With PBEsol, we obtain for Ag2Sn5 (space group #12) (remark: without LO-TO splitting) a highest phonon wavenumber at q = 0 (without LO–TO splitting) of 145 1/cm.
Calculations on Po (space group #154) with PET-MAD-S 1.6 (machine-learned potential) (remark: without LO-TO splitting) yield a highest phonon wavenumber at q = 0 (without LO–TO splitting) of 82 1/cm.
Calculations on MoRhCo (space group #11) with MACE-MPA-0 (machine-learned potential) (remark: without LO-TO splitting) yield a highest phonon wavenumber at q = 0 (without LO–TO splitting) of 207 1/cm.
Calculations on TaMo6 (space group Fmmm) with PBEsol (remark: without LO-TO splitting) yield a highest phonon wavenumber at q = 0 (without LO–TO splitting) of 263 1/cm.
Calculations on Cu3Ag3Sn2Bi2 (space group #6) with PET-OMat-S (machine-learned potential) (remark: without LO-TO splitting) yield a highest phonon wavenumber at q = 0 (without LO–TO splitting) of 163 1/cm.
Calculations on Nb2Co3Cu (space group #166) with PBEsol (remark: without LO-TO splitting) yield a highest phonon wavenumber at q = 0 (without LO–TO splitting) of 388 1/cm.
With PET-OMat-S (machine-learned potential), we obtain for MnFe2PtCo2 (space group #65) (remark: without LO-TO splitting) a highest phonon wavenumber at q = 0 (without LO–TO splitting) of 278 1/cm.
With rev-vdW-DF2, we obtain for Mg2Ga2S2Se3 (space group P-3m1) (remark: without LO-TO splitting) a highest phonon wavenumber at q = 0 (without LO–TO splitting) of 428 1/cm.
With r2SCAN, we obtain for MgCd3Zn2Se6 (space group #156) (remark: without LO-TO splitting) a highest phonon wavenumber at q = 0 (without LO–TO splitting) of 314 1/cm.
With PBEsol, we obtain for MgZnO2 (space group #122) (under biaxial strain of +1.5% in the (001) plane, other dimensions fixed) (remark: without LO-TO splitting) a highest phonon wavenumber at q = 0 (without LO–TO splitting) of 516 1/cm.
Calculations on Pt3PdNi4 (space group #25) with PET-OMat-S (machine-learned potential) (remark: without LO-TO splitting) yield a highest phonon wavenumber at q = 0 (without LO–TO splitting) of 248 1/cm.
Calculations on Tl2Ga2Se3S (space group #42) with PET-MAD-S 1.6 (machine-learned potential) (remark: without LO-TO splitting) yield a highest phonon wavenumber at q = 0 (without LO–TO splitting) of 334 1/cm.
Calculations on YSc2Al2N5 (space group #160) with PET-OMAD-S (machine-learned potential) (remark: without LO-TO splitting) yield a highest phonon wavenumber at q = 0 (without LO–TO splitting) of 706 1/cm.
With PET-MAD-S 1.6 (machine-learned potential), we obtain for HfZrAsP (space group P-6m2) (remark: without LO-TO splitting) a highest phonon wavenumber at q = 0 (without LO–TO splitting) of 388 1/cm.
Calculations on ScIrCo2 (space group P4/mmm) with PBEsol (remark: without LO-TO splitting) yield a highest phonon wavenumber at q = 0 (without LO–TO splitting) of 298 1/cm.
With PET-OMAD-S (machine-learned potential), we obtain for Cu5Zn4Pb (space group #123) (remark: without LO-TO splitting) a highest phonon wavenumber at q = 0 (without LO–TO splitting) of 197 1/cm.
With MACE-MPA-0 (machine-learned potential), we obtain for Ti7Ru (space group #139) (remark: without LO-TO splitting) a highest phonon wavenumber at q = 0 (without LO–TO splitting) of 230 1/cm.
Calculations on Au12InSn2 (space group #87) with PET-OMAD-S (machine-learned potential) (remark: without LO-TO splitting) yield a highest phonon wavenumber at q = 0 (without LO–TO splitting) of 138 1/cm.
Calculations on TiNi2Pd (space group #123) with PBEsol (remark: without LO-TO splitting) yield a highest phonon wavenumber at q = 0 (without LO–TO splitting) of 257 1/cm.
Calculations on Sc2Pt6B (space group #225) with SevenNet-0 (machine-learned potential) (remark: without LO-TO splitting) yield a highest phonon wavenumber at q = 0 (without LO–TO splitting) of 459 1/cm.
Calculations on Pd5Pt (space group #189) with EAM (force field) (remark: without LO-TO splitting) yield a highest phonon wavenumber at q = 0 (without LO–TO splitting) of 204 1/cm.
With rVV10, we obtain for C2H4Sb4 (space group #9) (remark: without LO-TO splitting) a highest phonon wavenumber at q = 0 (without LO–TO splitting) of 2945 1/cm.
Calculations on V3Mn4Ga (space group #47) with r2SCAN (remark: doubtful; without LO-TO splitting) yield a highest phonon wavenumber at q = 0 (without LO–TO splitting) of 286 1/cm.
With SevenNet-l3i5 (machine-learned potential), we obtain for GdNbS4 (space group #15) (remark: without LO-TO splitting) a highest phonon wavenumber at q = 0 (without LO–TO splitting) of 410 1/cm.